amorphous InGaZnO4 with a low mass density of 4.75 g cm⁻³, O atom (bonded to 2 In and 1 Ga; 3.35 Å from the defect) at interstitial H (charge +1; as a hydroxyl; nearest metals In at 2.7 Å, In at 2.8 Å, Zn at 2.9 Å, In at 3.2 Å and In at 3.6 Å) / DFT-r2SCAN (remark: not checked against measurements; a learned potential made the glass; includes a lasting rearrangement of the glass; without the cell's charged background, about 0.2 eV higher per unit of positive charge; with the core hole its sign may differ) / initial-state O 1s binding-energy shift (relative to its element's mean in the defect-free film) 0.09 eV / initial-state O 1s binding-energy shift (relative to the same atom without the defect) 0.10 eV
Ga2O3 in the amorphous state, O atom (bonded to 3 Ga; 3.02 Å from the defect) at interstitial H (charge -1; as H on metal; nearest metals Ga at 1.6 Å, Ga at 2.0 Å, Ga at 2.7 Å, Ga at 2.8 Å and Ga at 3.2 Å) / DFT-r2SCAN (remark: not checked against measurements; a learned potential made the glass; usually not the lowest form at this charge; without the cell's charged background, about 0.2 eV higher per unit of positive charge; with the core hole its sign may differ) / initial-state O 1s binding-energy shift (relative to its element's mean in the defect-free film) 0.31 eV / initial-state O 1s binding-energy shift (relative to the same atom without the defect) 0.05 eV
amorphous In-Ga-Zn oxide (In:Ga:Zn = 2:1:3), O atom (bonded to 1 In, 1 Ga and 2 Zn; 3.95 Å from the defect) at interstitial H (charge +1; as a hydroxyl; nearest metals Zn at 2.5 Å, Zn at 2.5 Å, In at 2.7 Å, Zn at 2.7 Å and In at 3.0 Å) / DFT-r2SCAN (remark: not checked against measurements; a learned potential made the glass; without the cell's charged background, about 0.2 eV higher per unit of positive charge; with the core hole its sign may differ) / initial-state O 1s binding-energy shift (relative to its element's mean in the defect-free film) 0.62 eV / initial-state O 1s binding-energy shift (relative to the same atom without the defect) -0.01 eV
amorphous 2:1:1 indium-gallium-zinc oxide, O atom (bonded to 3 In and 1 Ga; 3.89 Å from the defect) at interstitial H (charge +1; as a hydroxyl; nearest metals Ga at 2.4 Å, In at 2.5 Å, Zn at 2.6 Å, In at 2.6 Å and Zn at 3.0 Å) / DFT-r2SCAN (remark: not checked against measurements; a learned potential made the glass; without the cell's charged background, about 0.2 eV higher per unit of positive charge; with the core hole its sign may differ) / initial-state O 1s binding-energy shift (relative to its element's mean in the defect-free film) 0.53 eV / initial-state O 1s binding-energy shift (relative to the same atom without the defect) 0.06 eV